Simulation summary

Task: estimate the r²SCAN+rVV10 result for a free-standing (011) film of 8 cation layers cut from polar orthorhombic (Pca21) ZrO2 (polar axis c, with 1 × (O replaced by NH) on each face per 38 Å² cell) (remark: not checked against measurements; includes the effect of the field from its faces' net charge; it may have no barrier to the lower form; only metastable).
Answer: slab excess energy over the bulk crystal and isolated NH3 and H2O at 0 K, divided by the combined area of both faces 2.405 J m⁻², E_rel w.r.t. bulk monoclinic P21/c, NH3(g) and H2O(g) at 0 K 744.7 meV per cation and excess energy over the most stable geometry identified for the same slab 96 meV per cation

Task: estimate the LDA on r²SCAN+rVV10 geometries result for a free-standing (001) film of 4 cation layers cut from polar orthorhombic (Pca21) Hf0.5Zr0.5O2 (polar axis c, Hf and Zr in alternate planes, with 2 H2O taken up on each face per 26 Å² cell) (remark: not checked against measurements; includes the effect of the field from its faces' net charge; it may have no barrier to the lower form; only metastable).
Answer: slab energy in excess of the bulk crystal and free H2O at 0 K, divided by the total area of both surfaces -0.367 J m⁻² and excess energy over the bulk monoclinic (P21/c) polymorph and free H2O molecules at 0 K -107.4 meV per cation

Task: estimate the PBEsol on r²SCAN+rVV10 geometries result for a free-standing (0001) film of 6 cation layers cut from wurtzite (P63mc) GaN (2×2 cell, with 2 × (F⁻ added on the positive face and H⁺ added on the negative face) per 35 Å² cell) (remark: not checked against measurements; unsure, as the film's gap is nearly or fully closed in r2SCAN+rVV10; includes the effect of the field from its faces' net charge).
Answer: slab energy in excess of the bulk crystal and free HF at 0 K, divided by the total area of both surfaces 0.914 J m⁻², energy above the bulk hexagonal wurtzite phase (P63mc) plus free HF at 0 K 167.0 meV per cation and E_ads per charge pair put on the faces of the bare film by taking up HF (negative if favourable) -4.759 eV

Q: What does PBEsol on r²SCAN+rVV10 geometries give for a free-standing HfO2 slab (parent phase: antipolar orthorhombic Pbca, orientation: (001), cation layers: 2) (Miller indices referred to a 10.0 × 5.2 × 5.0 Å cell, clean surface) (remark: not checked against measurements; the film left that phase as it relaxed, and what it became depends on the search)?
A: The slab energy in excess of the bulk crystal divided by the total area of both surfaces is 1.239 J m⁻² and the E_rel (reference: bulk monoclinic P21/c) is 1048.3 meV per cation.